Calculated properties

r2SCAN meta-GGA gives a neutral La-on-Ga antisite (La_Ga) (site 1 of 3) in Al1 Cu3 Ga4 La2 in P-4m2 (30-atom supercell) a mean radial shift ⟨Δr⟩ of the defect's first neighbours (negative if inward) of 0.249 Å and a greatest distance moved by any host atom of 0.253 Å.